Simulation summary

compound & space group & case & functional & formation energy of the unrelaxed defect [eV] & change in net magnetisation [Bohr magnetons] \\
\hline
Sr2Pd2In & C2/c & neutral Sr vacancy, Sr-rich & DFT (r2SCAN) & 2.59 & 0.0 \\